DFT results

| crystal | space group | system | theory | result |
|---|---|---|---|---|
| YSc2Te4 | - | (001) film, about 13 Å thick (on the ordered crystal's own axes), with S for the outermost Te | HSE06 hybrid DFT | density of states N(E) averaged over approximately EF ± 0.2 eV 0.482 states/eV per atom |
| Ca-Zn-Ga-Al compound Ca2Zn3Ga4Al | P-4m2, #115 | v_Ca⁰ center, 40 atoms per supercell, pure elements as reference | PET-MAD-S 1.6 (machine-learned potential) | formation energy E_f 3.13 eV |